{"formula": "zinc-blende GaP", "sg": "F-43m, #216", "case": "lanthanum atom occupying a gallium lattice site, neutral", "xc": "DFT (r2SCAN)", "distance between La and its 4 nearest P neighbours [Å]": 2.75}